Formula  Symmetry  Functional  Result
Zr2CrPt9  P4/mmm  r2SCAN meta-GGA  plasma frequency 3.40 eV; rms Fermi velocity 3.22 ×10⁵ m/s; resistivity times mean free path 16.2 ×10⁻¹⁶ Ω m²; lowest plasma frequency 2.98 eV; highest plasma frequency 3.59 eV; resistivity times mean free path along best axis 14.2 ×10⁻¹⁶ Ω m²
Y6BiAs2Se3  C2/m  r²SCAN+rVV10  plasma frequency 3.59 eV; rms Fermi velocity 6.10 ×10⁵ m/s; resistivity times mean free path 24.5 ×10⁻¹⁶ Ω m²; lowest plasma frequency 2.93 eV; highest plasma frequency 4.08 eV; resistivity times mean free path along best axis 19.4 ×10⁻¹⁶ Ω m²
Zr3Cu4Si2  P-62m  r2SCAN meta-GGA  plasma frequency 2.13 eV; rms Fermi velocity 2.57 ×10⁵ m/s; resistivity times mean free path 31.1 ×10⁻¹⁶ Ω m²; lowest plasma frequency 2.04 eV; highest plasma frequency 2.30 eV; resistivity times mean free path along best axis 29.5 ×10⁻¹⁶ Ω m²
CoIrZnGa  F-43m  r2SCAN meta-GGA  plasma frequency 5.17 eV; rms Fermi velocity 7.70 ×10⁵ m/s; resistivity times mean free path 14.4 ×10⁻¹⁶ Ω m²
Nb3Rh2Pt  P4/mmm  r2SCAN meta-GGA  plasma frequency 6.49 eV; rms Fermi velocity 5.64 ×10⁵ m/s; resistivity times mean free path 7.06 ×10⁻¹⁶ Ω m²; lowest plasma frequency 5.67 eV; highest plasma frequency 6.86 eV; resistivity times mean free path along best axis 6.37 ×10⁻¹⁶ Ω m²
MgHf5  P-62m  r2SCAN meta-GGA  plasma frequency 2.40 eV; rms Fermi velocity 2.76 ×10⁵ m/s; resistivity times mean free path 25.3 ×10⁻¹⁶ Ω m²; lowest plasma frequency 2.08 eV; highest plasma frequency 2.92 eV; resistivity times mean free path along best axis 17.8 ×10⁻¹⁶ Ω m²
MoFePt4  C2/m  r2SCAN meta-GGA  plasma frequency 3.18 eV; rms Fermi velocity 3.29 ×10⁵ m/s; resistivity times mean free path 19.0 ×10⁻¹⁶ Ω m²; lowest plasma frequency 2.12 eV; highest plasma frequency 4.29 eV; resistivity times mean free path along best axis 12.2 ×10⁻¹⁶ Ω m²
CrCoAl5  P4/mmm  r2SCAN meta-GGA  plasma frequency 4.71 eV; rms Fermi velocity 6.10 ×10⁵ m/s; resistivity times mean free path 13.9 ×10⁻¹⁶ Ω m²; lowest plasma frequency 4.01 eV; highest plasma frequency 5.02 eV; resistivity times mean free path along best axis 12.4 ×10⁻¹⁶ Ω m²
Rh5ZnAl4  P4/mmm  r2SCAN meta-GGA  plasma frequency 4.44 eV; rms Fermi velocity 7.92 ×10⁵ m/s; resistivity times mean free path 22.5 ×10⁻¹⁶ Ω m²; lowest plasma frequency 4.12 eV; highest plasma frequency 4.60 eV; resistivity times mean free path along best axis 21.1 ×10⁻¹⁶ Ω m²
Ta2CuP  P21/m  r2SCAN meta-GGA  plasma frequency 2.68 eV; rms Fermi velocity 3.93 ×10⁵ m/s; resistivity times mean free path 29.9 ×10⁻¹⁶ Ω m²; lowest plasma frequency 2.34 eV; highest plasma frequency 2.91 eV; resistivity times mean free path along best axis 27.0 ×10⁻¹⁶ Ω m²
MgAgZn  Immm  r2SCAN meta-GGA  plasma frequency 7.31 eV; rms Fermi velocity 11.5 ×10⁵ m/s; resistivity times mean free path 11.2 ×10⁻¹⁶ Ω m²; lowest plasma frequency 7.02 eV; highest plasma frequency 7.77 eV; resistivity times mean free path along best axis 9.73 ×10⁻¹⁶ Ω m²
HfZrBi4  P2/m  r²SCAN+rVV10  plasma frequency 5.25 eV; rms Fermi velocity 9.41 ×10⁵ m/s; resistivity times mean free path 17.6 ×10⁻¹⁶ Ω m²; lowest plasma frequency 1.60 eV; highest plasma frequency 6.42 eV; resistivity times mean free path along best axis 11.9 ×10⁻¹⁶ Ω m²
FeSn2 (iron distannide)  C2/m  r2SCAN meta-GGA  plasma frequency 5.17 eV; rms Fermi velocity 6.46 ×10⁵ m/s; resistivity times mean free path 13.6 ×10⁻¹⁶ Ω m²; lowest plasma frequency 4.38 eV; highest plasma frequency 5.59 eV; resistivity times mean free path along best axis 10.4 ×10⁻¹⁶ Ω m²
Ni4AuS8  F-43m  r2SCAN meta-GGA  plasma frequency 2.20 eV; rms Fermi velocity 2.57 ×10⁵ m/s; resistivity times mean free path 28.7 ×10⁻¹⁶ Ω m²
Ni7Ir3  C2/m  r2SCAN meta-GGA  plasma frequency 4.19 eV; rms Fermi velocity 2.54 ×10⁵ m/s; resistivity times mean free path 8.68 ×10⁻¹⁶ Ω m²; lowest plasma frequency 3.28 eV; highest plasma frequency 4.79 eV; resistivity times mean free path along best axis 7.26 ×10⁻¹⁶ Ω m²
La12Ru6In  Im-3  r2SCAN meta-GGA  plasma frequency 2.05 eV; rms Fermi velocity 2.16 ×10⁵ m/s; resistivity times mean free path 28.5 ×10⁻¹⁶ Ω m²